DFT results

With r2SCAN+rVV10 shifted to the HSE06 gap, we obtain for La₇Br₁₂Cl in R3̄ a theoretical onset–gap separation (E_onset − E_gap) of 0.00 eV, a direct absorption onset at α = 10 μm⁻¹ of 0.36 eV, a direct optical absorption coefficient α at λ = 589 nm of 20 per μm and a photovoltaic efficiency limit of a 0.5 μm film from direct optical transitions of 3.5 %.
With r2SCAN+U+rVV10, we obtain for Mn₂F₇ in P1̄ an average volume per atom of 13 A^3/atom.
Calculations on Lu₃O₂F₅ in Pnma with r2SCAN yield a Lu 5d PDOS per atom integrated over occupied states of 1.1, a normalized first moment of the occupied Lu 5d projected density of states about the VBM of -3.34 eV, a Lu 4f PDOS per atom integrated over occupied states of 14, a normalized first moment of the occupied Lu 4f projected density of states about the VBM of -1.61 eV, an O 2p PDOS per atom integrated over occupied states of 4.9 and a normalized first moment of the occupied O 2p projected density of states about the VBM of -1.42 eV.
Calculations on Nb₂Cr in I4/mmm with r2SCAN yield a N_4d(E_F) of Nb in states/(eV·Nb atom) of 0.69 and a N_3d(E_F) of Cr in states/(eV·Cr atom) of 1.04.